Computed values

Task: estimate the r2SCAN+D3(BJ) result for WSSe [Pm].
Answer: lattice constant a 5.595 Å, lattice constant b 3.233 Å and lattice constant c 12.78 Å